Calculated properties

LiAcFeH6 [P3m1], -0.5% uniaxial strain along [0001] / DFT-PBEsol (remark: doubtful) / harmonic average of the effective mass of holes over crystal directions 6.123 m₀
intermetallic Fe2Pd2Ni3 [C2/m, No. 12], +0.8% equibiaxial strain in (001) / DFT-PBEsol / calculated band gap 0.0 eV
NiAs-type TiTe [P63/mmc, No. 194] / DFT (r2SCAN) / lattice constant a 3.706 Å / lattice parameter c 7.177 Å / ρ 6.826 g/cc / mean nearest-neighbour distance 2.792 Å / minimum first-shell distance around Ti 2.792 Å / maximum first-shell Ti–neighbour separation r_max 2.792 Å; vs lab value: a = 3.84 Å (hP4)
intermetallic FeIr2Zn [P4/mmm, No. 123], +2% equibiaxial strain in (001) / PBEsol+DMFT / maximum long-time d-shell magnetic moment in the paramagnetic phase 1.640 Bohr magnetons / max. d-shell μ_inst 2.295 Bohr magnetons / quasiparticle mass enhancement 2.972